First-principles data

A (010)-oriented surface of orthorhombic In1 Te2 Y3 (#71) was studied in r2SCAN+rVV10, where its γ_surf equals 0.73 J m-2.
Within r2SCAN, monoclinic Ge1 Li2 Ni1 O4 (#13) is found to have a calculated minimum direct energy gap of 3.20 eV.
Within Boltzmann equation in PET-OMat, on a structure that the potential relaxed and DFT didn't, tetragonal Nd2 Ni1 O4 (#138) (temperature: 300) is found to have an off-diagonal share of the lattice thermal conductivity at 300 K in an MLIP-based BTE calculation of 26.05 %, a proportion of heat-carrying phonon scattering due to 4-phonon interactions at 300 K (Peierls-Boltzmann equation, machine-learning force field) of 7.5 %, a κ-weighted median phonon MFP (MLIP, BTE, 300 K) of 8.2 nm, a κph(300 K) along a from Boltzmann transport with a machine-learned force field of 2.46 W/(m·K), a κL along b at 300 K (BTE, MLIP) of 2.46 W/(m·K) and a lattice thermal conductivity along [001] at 300 K obtained by solving the BTE with MLIP force constants of 2.35 W/(m·K).
Within Boltzmann equation in r2SCAN, Ti6Ga2O (Fm-3m) is found to have a relative coherence contribution to the lattice thermal conductivity at 300 K (BTE, r2SCAN) of 2.85 %, a max-to-min anisotropy ratio of the phonon thermal conductivity at 300 K from r²SCAN BTE calculations of 1.00, a lowest directional κL at 300 K (r2SCAN, phonon BTE) of 12.88 W/(m·K), an average phonon linewidth-to-frequency ratio at 300 K from the Boltzmann transport equation with r2SCAN of 0.77 %, an average lattice thermal conductivity at 300 K from the Boltzmann transport equation with r2SCAN of 12.88 W/(m·K) and an isotropically averaged lattice contribution to the thermal conductivity for a crystallite size of 50 nm at 300 K (DFT, r2SCAN) of 7.9 W/(m·K).
Within r2SCAN+U, orthorhombic Au1 Cu1 O2 Tl2 (#22) is found to have a bulk modulus of 29 GPa.
Within r2SCAN, rhombohedral Cs2 Rb2 Se1 (#166) is found to have a density ρ of 2.56 g/cm^3, a cohesive energy of 1.79 eV per atom and a DOS at EF of 0.408 per eV per atom.
orthorhombic Er1 Ni1 Si2 Zn1 (#65) was studied in r2SCAN, where its heat of formation equals -0.53 eV per atom.
monoclinic Cu2 Ge1 Te4 Zn1 (#7) (temperature: 600, bands: hse06, carriers: holes, doping: 19) was studied in AMSET without the carriers' screening of phonons (r2SCAN's bands fitted to HSE06's, with spin-orbit coupling), where its AMSET hole drift mobility at T = 600 K equals 146 cm² V⁻¹ s⁻¹, its second-best-axis μp at 600 K computed with AMSET equals 162 cm² V⁻¹ s⁻¹, its fraction of hole scattering due to polar phonons in the pure crystal at 600 K equals 87 %, its 1/τ_POP (holes, pure crystal, 600 K) equals 21.6 per ps, its AMSET-calculated mobility at 600 K for a hole concentration of 10¹⁹ cm⁻³ equals 96 cm² V⁻¹ s⁻¹ and its AMSET electrical conductivity at 600 K for a hole concentration of 10¹⁹ cm⁻³ equals 155 S/cm.
trigonal As2 Ba1 Ca1 In4 P2 (#164) was studied in r2SCAN+rVV10, where its bulk modulus equals 55 GPa.
trigonal silver(I) iodide (AgI) (#154) was studied in r2SCAN+D4, where its rigidity modulus equals 8 GPa and its E equals 20 GPa. In the lab, AgI (β, P63mc) shows a shear modulus of 4.4 GPa and a Young's modulus of 12 GPa.
hexagonal B1 Re1 (#187) was studied in PBEsol, where its density ρ equals 15.63 g/cm^3, its energy relative to competing phases equals 47 meV atom⁻¹ and its DOS at EF equals 0.27 per eV per atom.
Within r2SCAN, the (011) surface of NaLi3Be2F8 (Pmma) is found to have a γ_surf of 0.38 J m-2.
The (11-20) surface of HgInPSe (R3m) was studied in r2SCAN+rVV10, where its γ_surf equals 0.55 J m-2.
Within r2SCAN, monoclinic N6 Re2 W1 Zr1 (#5) is found to have a magnetic moment of 0.00 μB/atom.
Within r2SCAN+rVV10, tetragonal Cl8 Hf1 Zr1 (#119) is found to have a highest AO figure of merit for longitudinal acoustic waves of 16.16 10⁻¹⁵ s³/kg, a Brillouin figure (n⁷p²/ρv)_max of 298 10⁻⁹ m² s/kg, a pressure coefficient of the mean refractive index of 14.33 10⁻³ per GPa and a highest photoelastic stress coefficient of 11.33 per TPa.
Within TASK, hexagonal As3 Ge1 Si2 (#193) is found to have a calculated Eg,dir^TASK − Eg,fund^TASK of 0.40 eV.
As2Te2Se (R-3m) was studied in r2SCAN+rVV10, where its density ρ equals 6.03 g/cm^3, its energy relative to competing phases equals 2 meV atom⁻¹ and its cohesive energy equals 2.82 eV per atom.
Within HSE06, orthorhombic Ge1 K2 Mg1 O4 (#29) is found to have a volume per atom of 15.6 Å3/atom.
Within r2SCAN, CaLaSiI3 (P3m1) is found to have a bulk modulus of 14 GPa.
Within r2SCAN+rVV10, Co2AlRh3Se2S6 (R-3m) is found to have a bulk modulus of 104 GPa.
orthorhombic Hg1 S4 Si1 Sr1 (#34) was studied in r2SCAN+rVV10, where its heat of formation equals -1.17 eV per atom.
Within r2SCANh, tetragonal As8 Cd1 Si4 Zn3 (#81) is found to have a calculated energy gap including spin-orbit interaction of 1.81 eV, a density ρ of 4.82 g/cm^3 and an energy relative to competing phases of 10 meV atom⁻¹.
monoclinic Mo1 Sc1 Tc7 Zr3 (#8) was studied in r2SCAN, where its density ρ equals 8.90 g/cm^3, its energy relative to competing phases equals 10 meV atom⁻¹, its cohesive energy equals 6.20 eV per atom and its DOS at EF equals 0.99 per eV per atom.
Within r2SCAN, tetragonal As1 Ge2 O6 (#136) is found to have a width of the transparency window above the lowest plasmon of 1.22 eV, a hyperbolic bandwidth of 0.56 eV, a C*ab of 17, a lightness index L* of 39, a CIELAB a* of 1 and a CIE b* of -17.
Within PBEsol, tetragonal Cu1 Dy1 Ga2 Zn1 (#107) (remark: 4f moments left out) is found to have a magnetic moment of 0.00 μB/atom.
tetragonal Fe8 Hf2 Ru4 S5 Sb13 Sr5 Ta11 (#115) was studied in r2SCAN, where its heat of formation equals -0.73 eV per atom.
A (11-24)-oriented surface of hexagonal chromium diboride (CrB2) (#194) (ISPIN = 1) was studied in r2SCAN, where its E_vac − EF equals 4.15 eV. As measured, CrB2 (hexagonal, P6/mmm) has a work function of 3.4 eV.
monoclinic C2 Li1 N4 Sc1 (#12) was studied in HSE06, where its magnetic moment equals 0.00 μB/atom.
monoclinic Ge1 K2 S4 Zn1 (#15) was studied in HSE06, where its volume per atom equals 27.8 Å3/atom.
Within r2SCAN+rVV10, tetragonal aluminium monoxycarbide (Al2CO) (#122) is found to have a density ρ of 3.06 g/cm^3, an energy relative to competing phases of 108 meV atom⁻¹ and a cohesive energy of 5.94 eV per atom. In the lab, Al2CO (wurtzite, P63mc) shows a density of 3.09 g/cm³ (X-ray density).
tetragonal Bi2 Sr4 Te1 (#122) (carriers: both) was studied in HSE06 with spin-orbit coupling where it matters, where its effective mass of electrons equals 0.13 m₀.
monoclinic Ga1 Li5 Ni4 O12 Ti2 (#5) was studied in r2SCAN, where its rigidity modulus equals 93 GPa and its E equals 231 GPa.